When 1T-NbTe2 (P-3m1) is calculated with vdW-DF3-opt2, the ρ is 7.33 g cm⁻³, the E_hull (compound itself excluded from the hull) is 41 meV atom⁻¹ and the DOS at EF is 0.73 per eV per atom. As measured, NbTe2 (hexagonal) has a density of 7.6 g/cm³ (298 K).
When Nb6PtCu (Pm-3) is calculated with r²SCAN, the magnetic moment is 0.0 μB per atom.
We ran r²SCAN, harmonic on Li2TiN2 (P-3m1) and found that its minimum optical phonon frequency at q = 0 (r2SCAN, imaginary given as negative) is 112 cm-1, its ω_max(Γ) (r2SCAN, no LO-TO splitting) is 699 cm-1, its lowest phonon frequency at cell-doubling wave vectors from r2SCAN (negative values denote imaginary modes) is -142 cm-1, its wavenumber of the largest imaginary mode at the r²SCAN level (written as negative, 0 if absent) is -142 cm-1 and its maximum phonon energy ħω_max (r²SCAN) is 748 cm-1.
We ran HSE on Li5Al3Si2P2 (P-4m2) and found that its enthalpy of formation is -0.5 eV/atom.